* VSeTe (P3m1): SCAN near-Fermi-level density of states (DOS, window half-width ≈ 0.4 eV) 0.331 states/eV per atom, near-EF spin polarization 1.46 %, maximum site-projected spin moment 1.261 μ_B